r²SCAN on PBEsol geometries predicts that Mg randomly substituted for W in tungsten in Im3̄m (defect-to-lattice-site ratio 6.0:100) has a rough proportion of the projected density of states (PDOS) at the Fermi energy due to tungsten of 99 % and a rough proportion of the projected density of states (PDOS) at the Fermi energy due to magnesium of 1 %.
r²SCAN on PBEsol geometries gives randomly placed Mg atoms on Al sites in CuAl2 in I4/mcm (6.2 per 100 lattice sites, or 9% of the Al sites) a rough proportion of the projected density of states (PDOS) at the Fermi energy due to copper of 55 %, a rough proportion of the projected density of states (PDOS) at the Fermi energy due to aluminum of 42 % and a rough proportion of the projected density of states (PDOS) at the Fermi energy due to magnesium of 3 %.
r²SCAN on PBEsol geometries predicts that Ag randomly substituted for Ta in tantalum metal in Im3̄m (defect-to-lattice-site ratio 6.0:100) has a rough proportion of the projected density of states (PDOS) at the Fermi energy due to tantalum of 98 % and a rough proportion of the projected density of states (PDOS) at the Fermi energy due to silver of 2 %.